ZnSc15N16 (space group Im-3m), element: Sc by r2SCAN, with a core hole → average Sc 2p3/2 binding energy (core-hole method) 397.83 eV, maximum Sc 2p3/2 BE difference between sites 0.20 eV